Tc on Hf's site in monoclinic HfO2 (P21/c) (net spin 3 μB at charge 0 and 2 μB at charge -1) was studied in DFT-r2SCAN (remark: such barriers missed their lab check, and real ones can be far lower), where its classical capture barrier from the configuration-coordinate curves (electron capture at charge 0) equals 0.09 eV and its Marcus capture barrier (electron capture at charge 0) equals 0.08 eV.

Within HISS, a Sb dopant on a N site (Sb_N) in wurtzite gallium(III) nitride (P63mc) (total magnetic moment 1 μB for q = +1 and 0 μB for q = 0) (remark: from an extrapolated curve; such barriers missed their lab check, and real ones can be far lower) is found to have a classical capture barrier from the configuration-coordinate curves (hole capture at charge 0) of 0.25 eV.

Within DFT-HSE06, Au on Si's site next to In on Si's site in diamond cubic Si (Fd-3m) (net spin 1 μB at charge +1 and 2 μB at charge 0) (remark: the spin is unsure; from an extrapolated curve; such barriers missed their lab check, and real ones can be far lower) is found to have a classical capture barrier from the configuration-coordinate curves (hole capture at charge 0) of 0.15 eV.

Within DFT-r2SCAN, an Al dopant on a Si site (Al_Si) in α-quartz silicon dioxide (total magnetic moment 1 μB for q = 0 and 0 μB for q = -1) (remark: from an extrapolated curve; such barriers missed their lab check, and real ones can be far lower) is found to have a classical capture barrier from the configuration-coordinate curves (hole capture at charge -1) of 0.05 eV and a Marcus capture barrier (hole capture at charge -1) of 0.03 eV.

Ir on Si's site in beta-Si3N4 (P63/m) (net spin 1 μB at charge -2 and 0 μB at charge -3, in a metastable form at charge -2) was studied in DD-r2SCAN (remark: the spin is unsure; a lower electronic state was found; one vibration describes it poorly; such barriers missed their lab check, and real ones can be far lower), where its classical capture barrier from the configuration-coordinate curves (electron capture at charge -2) equals 0.80 eV and its Marcus capture barrier (electron capture at charge -2) equals 0.10 eV.

Within DD-r2SCAN, Os on Ga's site in InGaZnO4 (P2/m) (with its cations ordered, net spin 2 μB at charge +3 and 1 μB at charge +2) (remark: the carrier changes its orbital on the way; from an extrapolated curve; such barriers missed their lab check, and real ones can be far lower) is found to have a classical capture barrier from the configuration-coordinate curves (electron capture at charge +3) of 0.56 eV.

Within HISS, an interstitial N atom (N_i) in 4H-silicon carbide (net magnetization 1 μB (q = 0), 0 μB (q = -1), metastable geometry for q = -1) (remark: such barriers missed their lab check, and real ones can be far lower) is found to have a classical capture barrier from the configuration-coordinate curves (electron capture at charge 0) of 0.01 eV, a Marcus capture barrier (electron capture at charge 0) of 0.00 eV and a Marcus capture barrier (hole capture at charge -1) of 0.85 eV.

Within HISS, a N dopant on an O site (N_O) in monoclinic gallium(III) oxide (on O bonded to 3 Ga at 1.87 Å on average, magnetization 0 μB per cell at charge +1 and 1 μB per cell at charge 0) (remark: a lower electronic state was found; one vibration describes it poorly; from an extrapolated curve; such barriers missed their lab check, and real ones can be far lower) is found to have a classical capture barrier from the configuration-coordinate curves (electron capture at charge +1) of 0.17 eV and a Marcus capture barrier (electron capture at charge +1) of 0.01 eV.

An Os dopant on a Zr site (Os_Zr) in monoclinic zirconium dioxide (total magnetic moment 2 μB for q = +2 and 3 μB for q = +1) was studied in DFT-r2SCAN (remark: a lower electronic state was found; the carrier changes its orbital on the way; the host also self-traps holes; from an extrapolated curve; such barriers missed their lab check, and real ones can be far lower), where its classical capture barrier from the configuration-coordinate curves (hole capture at charge +1) equals 0.02 eV.

An Y dopant on a Hf site (Y_Hf) in HZO (Pc) (net magnetization 2 μB (q = +1), 1 μB (q = 0), metastable geometry for q = 0) was studied in DD-r2SCAN (remark: the same atoms are lower as another defect; the host also self-traps holes; from an extrapolated curve; such barriers missed their lab check, and real ones can be far lower), where its classical capture barrier from the configuration-coordinate curves (hole capture at charge 0) equals 0.01 eV and its Marcus capture barrier (hole capture at charge 0) equals 0.02 eV.

A vacancy on the Al sublattice (V_Al) in alpha-aluminum oxide (total magnetic moment 1 μB for q = -2 and 0 μB for q = -3) was studied in DFT-HSE06 (remark: the carrier changes its orbital on the way; from an extrapolated curve; such barriers missed their lab check, and real ones can be far lower), where its classical capture barrier from the configuration-coordinate curves (hole capture at charge -3) equals 0.14 eV.